MgFeInO4 (Imma) was studied in r2SCAN+U, where its 3d-projected electron count per Fe site in the occupied bands equals 5.7, its band center ε_3d − E_VBM of occupied Fe states equals -5.25 eV, its 5s-projected electron count per In site in the occupied bands equals 0.5, its band center ε_5s − E_VBM of occupied In states equals -4.79 eV, its 5p-projected electron count per In site in the occupied bands equals 0.7 and its band center ε_5p − E_VBM of occupied In states equals -3.27 eV.
Within r2SCAN meta-GGA, FrAl5S8 (C2/m) is found to have a 3p-projected electron count per Al site in the occupied bands of 1.7, a 3p-projected electron count per S site in the occupied bands of 4.8 and a band center ε_3p − E_VBM of occupied S states of -2.28 eV.
Sr2MnReN4 (Pmmn) was studied in r2SCAN meta-GGA, where its 3d-projected electron count per Mn site in the occupied bands equals 5.3, its barycentre of the filled part of the Mn 3d band referenced to the Fermi energy equals -3.76 eV, its 5d-projected electron count per Re site in the occupied bands equals 4.5, its barycentre of the filled part of the Re 5d band referenced to the Fermi energy equals -6.24 eV, its 2p-projected electron count per N site in the occupied bands equals 4.3 and its barycentre of the filled part of the N 2p band referenced to the Fermi energy equals -4.90 eV.
SrPt2Ga4 (Pnma) was studied in r2SCAN meta-GGA, where its 5d-projected electron count per Pt site in the occupied bands equals 9.0, its barycentre of the filled part of the Pt 5d band referenced to the Fermi energy equals -3.63 eV, its 4s-projected electron count per Ga site in the occupied bands equals 1.2, its barycentre of the filled part of the Ga 4s band referenced to the Fermi energy equals -6.34 eV, its 4p-projected electron count per Ga site in the occupied bands equals 2.1 and its barycentre of the filled part of the Ga 4p band referenced to the Fermi energy equals -3.37 eV.
Within r2SCAN meta-GGA, CaGd2S2F4 (I4/mmm) is found to have a 5d-projected electron count per Gd site in the occupied bands of 1.5, a band center ε_5d − E_VBM of occupied Gd states of -3.83 eV, a 4f-projected electron count per Gd site in the occupied bands of 7.1, a band center ε_4f − E_VBM of occupied Gd states of -4.22 eV, a 3p-projected electron count per S site in the occupied bands of 4.7 and a band center ε_3p − E_VBM of occupied S states of -1.67 eV.
Within r2SCAN meta-GGA, SrAu2SnGe (P4/nmm) is found to have a 5d-projected electron count per Au site in the occupied bands of 9.7, a barycentre of the filled part of the Au 5d band referenced to the Fermi energy of -5.03 eV, a 5s-projected electron count per Sn site in the occupied bands of 1.6, a barycentre of the filled part of the Sn 5s band referenced to the Fermi energy of -7.29 eV, a 5p-projected electron count per Sn site in the occupied bands of 2.9 and a barycentre of the filled part of the Sn 5p band referenced to the Fermi energy of -3.30 eV.
Au3SiBi (Imma) was studied in r2SCAN meta-GGA, where its 6p-projected electron count per Bi site in the occupied bands equals 3.0 and its barycentre of the filled part of the Bi 6p band referenced to the Fermi energy equals -3.33 eV.
Within r2SCAN meta-GGA, Eu2Sn3O8 (C2/m) is found to have a 5p-projected electron count per Sn site in the occupied bands of 0.9, a barycentre of the filled part of the Sn 5p band referenced to the Fermi energy of -7.09 eV, a 2p-projected electron count per O site in the occupied bands of 5.0 and a barycentre of the filled part of the O 2p band referenced to the Fermi energy of -5.66 eV.
Sc5Sn2Bi (I4/mcm) was studied in r2SCAN meta-GGA, where its 6s-projected electron count per Bi site in the occupied bands equals 1.7, its barycentre of the filled part of the Bi 6s band referenced to the Fermi energy equals -11.60 eV, its 6p-projected electron count per Bi site in the occupied bands equals 4.0 and its barycentre of the filled part of the Bi 6p band referenced to the Fermi energy equals -3.22 eV.
Within r2SCAN meta-GGA, Y2ZrGa9 (P4/mmm) is found to have a 4d-projected electron count per Y site in the occupied bands of 2.5, a barycentre of the filled part of the Y 4d band referenced to the Fermi energy of -2.78 eV, a 4d-projected electron count per Zr site in the occupied bands of 3.2, a barycentre of the filled part of the Zr 4d band referenced to the Fermi energy of -2.65 eV, a 4s-projected electron count per Ga site in the occupied bands of 1.1 and a barycentre of the filled part of the Ga 4s band referenced to the Fermi energy of -6.27 eV.
Within r2SCAN meta-GGA, Eu2YTaO6 (P2_1/c) is found to have a 5d-projected electron count per Ta site in the occupied bands of 2.4, a band center ε_5d − E_VBM of occupied Ta states of -7.02 eV, a 2p-projected electron count per O site in the occupied bands of 4.9 and a band center ε_2p − E_VBM of occupied O states of -5.57 eV.
PdPt3Ga4 (R3) was studied in r2SCAN meta-GGA, where its 4p-projected electron count per Ga site in the occupied bands equals 2.1 and its barycentre of the filled part of the Ga 4p band referenced to the Fermi energy equals -4.52 eV.
Within r2SCAN+rVV10, Rb2YGaCl6 (R-3) is found to have a 4p-projected electron count per Rb site in the occupied bands of 6.0, a band center ε_4p − E_VBM of occupied Rb states of -9.93 eV, a 4d-projected electron count per Y site in the occupied bands of 1.7, a 4s-projected electron count per Ga site in the occupied bands of 1.9, a band center ε_4s − E_VBM of occupied Ga states of -2.44 eV and a 4p-projected electron count per Ga site in the occupied bands of 0.9.
Within r2SCAN meta-GGA, Na2PdC2 (P-3m1) is found to have a 4d-projected electron count per Pd site in the occupied bands of 9.3, a band center ε_4d − E_VBM of occupied Pd states of -1.50 eV, a 2p-projected electron count per C site in the occupied bands of 3.3 and a band center ε_2p − E_VBM of occupied C states of -3.46 eV.
SrBe2Si2O7 (Pmn2_1) was studied in r2SCAN meta-GGA, where its 3p-projected electron count per Si site in the occupied bands equals 0.9, its band center ε_3p − E_VBM of occupied Si states equals -4.09 eV, its 2p-projected electron count per O site in the occupied bands equals 5.1 and its band center ε_2p − E_VBM of occupied O states equals -2.43 eV.
RbTlHfS3 (P2_1/m) was studied in r2SCAN+rVV10, where its 3p-projected electron count per S site in the occupied bands equals 4.8 and its band center ε_3p − E_VBM of occupied S states equals -2.31 eV.